monoclinic KSr₂TiCl₈ (P2/m) by r2SCAN+U+rVV10 -> energy above the convex hull 83 meV/atom, mass per unit volume 2.57 g cm⁻³
hexagonal CaY₅ (P6̄2m) by r2SCAN -> cell volume per atom 34.5 Å³ per atom
Zr6FeCo5 (Cmmm) by r2SCAN -> E_form -0.28 eV atom⁻¹
triclinic Mn₂V₃Sb(PO₄)₆ (P1) by r2SCAN+U -> ratio of bulk to shear moduli (K/G) 2.63, longitudinal wave velocity 7.76 km s⁻¹, shear-wave speed cs 3.90 km s⁻¹, Debye sound velocity vD 4.38 km s⁻¹, Debye temperature (ΘD) 562 K, κph,min 1.6 W m⁻¹ K⁻¹
orthorhombic Y₃NTe₃ (Pnma) by r2SCAN+rVV10 -> Vzz(N) -1.37 ×10²¹ V/m², nitrogen electric field gradient (EFG) asymmetry parameter 0.45, absolute value of eQV_zz/h at the nitrogen nucleus 0.677 MHz, highest zero-field quadrupole resonance frequency of the N nuclei 0.583 MHz
monoclinic Sc₆SbP₂Se₃ (C2/m) by r2SCAN -> cell volume per atom 20.8 Å³ per atom
orthorhombic CaGeF₄ (Amm2) by HSE06 -> calculated electronic band gap 5.19 eV
triclinic C₁₂H₄₂Cl₁₄N₆Pb (P1̄) by r2SCAN+rVV10 -> average QTAIM charge of N -1.14 e, average QTAIM charge of H 0.26 e, average QTAIM charge of Pb 1.28 e, average QTAIM charge of C 0.20 e, average QTAIM charge of Cl -0.56 e